Ag5 As2 Na1 S8 (Pm) by M08-HX -> calculated band gap Eg 4.4 eV
Mo2 V3 (R-3m) by HSE06 hybrid DFT -> calculated band gap Eg 0.0 eV
Zr4AgZn (P4/mmm) by HISS+SOC -> calculated band gap Eg 0.0 eV
Sc4AuSe3 (P2/c), (010) surface, 7.7 Å film by r2SCAN meta-GGA -> calculated band gap Eg 0.0 eV
MoVC2 (P-3m1) by r2SCAN meta-GGA -> calculated band gap Eg 0.0 eV
Ba2 Li3 N4 Nb1 (001) surface (C2/c), 9.6 Å thick by HSE06 hybrid DFT -> calculated band gap Eg 2.4 eV
Ga1 Hf2 Ni2, (101) surface slab, ~12 Å thick, indexed on the ordered crystal's axes, outermost Ni replaced by Fe by HSE06 hybrid DFT -> calculated band gap Eg 0.0 eV
Mo3 Nb1 Ta2 (110) surface (P4/mmm), 4.5 Å thick by DFT (PBEsol) -> calculated band gap Eg 0.0 eV
As1 Fe1 O4 (100) surface (Pmn2_1), 11.6 Å thick by HSE06 hybrid DFT (remark: not the ground state) -> calculated band gap Eg 3.0 eV
ordered K0.25Na1.75O (Imm2) by HSE06 hybrid DFT -> calculated band gap Eg 2.3 eV
2H-Ag by M11-L -> calculated band gap Eg 0.0 eV [experiment: Ag (phase not stated): band gap 0 eV (a metal, no gap)]
I6 Na2 Tc1 (R-3) by HSE06 hybrid DFT -> calculated band gap Eg 0.0 eV
Cl5 Fr2 O1 W1 (100) surface (I4mm), 7.1 Å thick by HISS -> calculated band gap Eg 0.0 eV
Ba1 Ge2 Rh2 (101) surface (I4/mmm), 11.8 Å thick by r2SCAN meta-GGA -> calculated band gap Eg 0.0 eV
Mo1 Ti1 V4 (Cmmm) by HISS -> calculated band gap Eg 0.0 eV
Cu1 Sc2 Y1, (110) surface slab, ~8 Å thick, indexed on the ordered crystal's axes, outermost Sc replaced by Li by HISS -> calculated band gap Eg 0.0 eV
Cu2NiGeO5 (C2/m) by r²SCAN+rVV10 -> calculated band gap Eg 0.4 eV
Ga1 In2 P1 Sb2 (100) surface (I-4m2), 8.7 Å thick by HSE06 hybrid DFT -> calculated band gap Eg 1.1 eV
Ca1 Mg1 Ni3 O8 (Cm) by TASK -> calculated band gap Eg 1.1 eV
Cu2 La2 O5 (100) surface (C2/m), 6.1 Å thick by r2SCAN meta-GGA -> calculated band gap Eg 0.0 eV
ScAlO3 perovskite (100) surface (Pnma), 5.2 Å thick by r2SCAN meta-GGA -> calculated band gap Eg 3.7 eV
Fe3 Si1 Y2 (10-10) surface (P6_3/mmc), 4.4 Å thick by r2SCAN meta-GGA -> calculated band gap Eg 0.0 eV
Cd1 S1 (P4_2/mnm) by N12-SX -> calculated band gap Eg 2.4 eV [experiment: Cd1 S1 (wurtzite, P63mc): band gap 2.42 eV (at Γ)]
Cd1 Cu2 S1 Se3 Si1 (Cm) by DFT (PBEsol) -> calculated band gap Eg 0.5 eV
Br10 Co1 Y6 (001) surface (P-1), 8.4 Å thick by HSE06 hybrid DFT -> calculated band gap Eg 0.9 eV
Cr5 Mn1 Ta6 (001) surface (Immm), 6.5 Å thick by r²SCAN+rVV10 -> calculated band gap Eg 0.0 eV
Al3 As2 Ga2 N3 (C2) by HSE06 hybrid DFT -> calculated band gap Eg 2.0 eV
Ru5 Sc1 V4 (P4/mmm) by HISS -> calculated band gap Eg 0.0 eV
N2 Zr3 (Immm) by HSE06 hybrid DFT -> calculated band gap Eg 0.0 eV
Al2 Ba2 Zn1 (010) surface (Immm), 6.8 Å thick by r2SCAN meta-GGA -> calculated band gap Eg 0.0 eV
LiUO3 (R3c), (11-20) surface, 5.4 Å film by r2SCAN meta-GGA -> calculated band gap Eg 1.1 eV
Al1 Cu2 In1 S4 (100) surface (I-42m), 5.4 Å thick by HSE06 hybrid DFT -> calculated band gap Eg 2.3 eV